First-principles data

compound; space group; case; functional; remark; maximum stable defect charge q [e]
monoclinic HfZrO4 (HZO); Pc; vacancy–Ta complex (V_{O}–Ta_{Hf}), ordered alloy; HSE06; shallow levels aren't counted; 3